Simulation summary

1. In2Al3P4As in R3m: PET-OMat-S+D3(BJ) (machine-learned potential) (remark: without LO-TO splitting) highest optical phonon frequency at Γ 465 1/cm
2. PtSi$_{2}$Ti in Pmn2$_{1}$: PET-MAD-S 1.6 (machine-learned potential) (remark: without LO-TO splitting) highest optical phonon frequency at Γ 393 1/cm
3. IrPtSi$_{2}$ in P2$_{1}$/m: PBEsol (remark: without LO-TO splitting) highest optical phonon frequency at Γ 444 1/cm
4. NTiW in P3m1: PET-MAD-S 1.6 (machine-learned potential) (remark: without LO-TO splitting) highest optical phonon frequency at Γ 565 1/cm
5. Al$_{5}$Ni$_{2}$ in R-3m: MACE-MPA-0 (machine-learned potential) (remark: without LO-TO splitting) highest optical phonon frequency at Γ 304 1/cm
6. O$_{5}$S$_{3}$W$_{4}$ in Cm: MACE-MPA-0+D3(BJ) (machine-learned potential) (remark: without LO-TO splitting) highest optical phonon frequency at Γ 573 1/cm
7. HgZn2S2Se in Imm2: PBEsol (remark: without LO-TO splitting) highest optical phonon frequency at Γ 314 1/cm
8. Mo$_{6}$Ti in C2/m: EAM (force field) (remark: without LO-TO splitting) highest optical phonon frequency at Γ 299 1/cm
9. HfSi$_{4}$Ti in Amm2: PET-OMAD-S (machine-learned potential) (remark: without LO-TO splitting) highest optical phonon frequency at Γ 446 1/cm
10. WSiC2 in P3m1: PET-OMat-S (machine-learned potential) (remark: without LO-TO splitting) highest optical phonon frequency at Γ 809 1/cm
11. AlN$_{3}$ScY in C2/m: PET-OMat-S (machine-learned potential) (remark: without LO-TO splitting) highest optical phonon frequency at Γ 646 1/cm
12. Ge$_{2}$Si$_{2}$TiW in C2: MACE-MPA-0 (machine-learned potential) (remark: without LO-TO splitting) highest optical phonon frequency at Γ 356 1/cm
13. CoMnScV in P4mm: PBEsol (remark: without LO-TO splitting) highest optical phonon frequency at Γ 353 1/cm
14. Na$_{3}$PSe$_{4}$ in P-42$_{1}$c: PBE (remark: without LO-TO splitting) highest optical phonon frequency at Γ 427 1/cm
15. InN$_{5}$Sc$_{4}$ in Immm: PBEsol (remark: without LO-TO splitting) highest optical phonon frequency at Γ 621 1/cm
16. AlBaGa$_{3}$Sr in P3m1: PET-OMAD-S (machine-learned potential) (remark: without LO-TO splitting) highest optical phonon frequency at Γ 286 1/cm
17. Ta2BP in R-3m: PBEsol (remark: without LO-TO splitting) highest optical phonon frequency at Γ 640 1/cm
18. Ni$_{3}$Ru in Pmmn: PET-OMat-S (machine-learned potential) (remark: without LO-TO splitting) highest optical phonon frequency at Γ 277 1/cm
19. In$_{2}$SSe in R3m: PBE+D3(BJ) (remark: without LO-TO splitting) highest optical phonon frequency at Γ 264 1/cm
20. Li$_{3}$Mg$_{2}$ in C2/m: PBE (remark: without LO-TO splitting) highest optical phonon frequency at Γ 330 1/cm
21. YPtZn in I4mm: PBEsol (remark: without LO-TO splitting) highest optical phonon frequency at Γ 218 1/cm
22. InN$_{2}$Sc in C2/m: LDA (remark: without LO-TO splitting) highest optical phonon frequency at Γ 598 1/cm
23. trigonal Pt₂SSeTe₂ in P3m1: PET-OMat-S (machine-learned potential) (remark: without LO-TO splitting) highest optical phonon frequency at Γ 260 1/cm
24. CdNiSe$_{2}$ in R3m: PBE (remark: without LO-TO splitting) highest optical phonon frequency at Γ 214 1/cm